First-principles data

[LAK + Landauer transport] bcc W(110)/F (3.5 atoms/nm²)/bcc W(110) interface, layers listed bottom to top, close-packed directions aligned (remark: the same calculation in r2SCAN missed its lab check on sharp joins of pure metals; an idealized interface): AR = 0.828 fΩ m², electron reflection coefficient R (mean) = 36.7 %, area-normalised Landauer conductance, G/A = 0.4426 ×10¹⁵ S/m²